Calculations on decohesion at a (0001) layer of zinc atoms substituting for ruthenium in Ru (space group No. 194) (3.95 Zn per nm² or 1 per 4 primitive cells of the plane, neutral cell, cut between atomic planes 2.13 Å apart) with r²SCAN (remark: this method missed its lab check; r2SCAN probably overstates the clean faces' magnetism) yield a change in the relaxed work of separation per Zn atom (its segregation energy from the crystal to the new surface, negative if it embrittles) of -1.29 eV and a relative change in the relaxed work of separation (from the pure crystal's) of -14.2 %.